| compound | symmetry | system | method | result |
|---|---|---|---|---|
| (10-10) CdPbTe2 surface | R-3m | 3.9 Å film | GGA-PBE | average nearest-neighbor distance 2.858 Å; separation of the film's two opposite outermost atomic planes 3.892 Å; shortest interatomic distance 2.666 Å |
| PtTiSe3Te | Cm | 2D slab, 1 layer | PBE+D3(BJ) | average nearest-neighbor distance 2.511 Å; vertical distance between the top and bottom atoms 3.423 Å; a 3.621 Å; b-axis length 6.054 Å |
| (11-20) NbTaC surface | P3m1 | 6.2 Å film | GGA-PBEsol | average nearest-neighbor distance 2.103 Å; separation of the film's two opposite outermost atomic planes 4.540 Å; shortest interatomic distance 2.071 Å |
| (101) Rh2SrGe2 surface | I4/mmm | 7.9 Å film | GGA-PBE | average nearest-neighbor distance 2.570 Å; separation of the film's two opposite outermost atomic planes 6.885 Å; shortest interatomic distance 2.351 Å |
| PdTe2 | P-3m1 | (11-20) surface, 8.1 Å film | GGA-PBEsol | average nearest-neighbor distance 2.645 Å; separation of the film's two opposite outermost atomic planes 6.173 Å; shortest interatomic distance 2.638 Å |
| (110) L10 NiFe surface | P4/mmm | 7.0 Å film | GGA-PBEsol | average nearest-neighbor distance 2.431 Å; separation of the film's two opposite outermost atomic planes 5.219 Å; shortest interatomic distance 2.421 Å |
| VRuN | I-4m2 | (100) surface, 4.0 Å film | GGA-PBE | average nearest-neighbor distance 1.976 Å; separation of the film's two opposite outermost atomic planes 2.569 Å; shortest interatomic distance 1.886 Å |
| ScVSiGe | Pmc21 | (010) surface, 5.1 Å film | GGA-PBEsol | average nearest-neighbor distance 2.464 Å; separation of the film's two opposite outermost atomic planes 4.367 Å; shortest interatomic distance 2.340 Å |